Q: What does r²SCAN+rVV10 give for glassy Al28B7Ca6.2O58.8 (remark: a learned potential made the glass)?
A: The ρ is 2.867 g/cm3, the Young modulus is 105.362 GPa, the average cation coordination number is 4.466, the avg. bond length is 1.871 Å and the formation energy relative to the pure elements is -3.137 eV/atom.